Calculated properties

compound & space group & theory & result \\
\hline
Ca11Pd4Ag9 & Cmmm & r²SCAN & average Bader charge of Ca 1.34 e; average Bader charge of Pd -1.28 e; average Bader charge of Ag -1.07 e \\
In2Zn3La2 & C2/m & r²SCAN & average Bader charge of La 1.33 e; average Bader charge of Zn -0.47 e; average Bader charge of In -0.63 e \\
Pb8MnSi6O21 & R-3c & r2SCAN+U & average Bader charge of Pb 1.42 e; average Bader charge of Mn 1.57 e; average Bader charge of Si 3.30 e; average Bader charge of O -1.56 e \\
FrHPo & Amm2 & r2SCAN+rVV10 & average Bader charge of Fr 0.75 e; average Bader charge of H -0.03 e; average Bader charge of Po -0.72 e \\
Ni8Sc3Ge & R3m & r²SCAN & average Bader charge of Sc 1.54 e; average Bader charge of Ni -0.54 e; average Bader charge of Ge -0.28 e \\
Bi2InLiCs2 & Ibam & r2SCAN+rVV10 & average Bader charge of Cs 0.67 e; average Bader charge of Li 0.87 e; average Bader charge of In 0.31 e; average Bader charge of Bi -1.26 e \\
ZnSrOSe & Cmc21 & r²SCAN & average Bader charge of Sr 1.56 e; average Bader charge of Zn 1.05 e; average Bader charge of O -1.37 e; average Bader charge of Se -1.24 e \\
RhCa6Ba2 & Fm-3m & r²SCAN & average Bader charge of Ba 0.61 e; average Bader charge of Ca 0.40 e; average Bader charge of Rh -3.65 e \\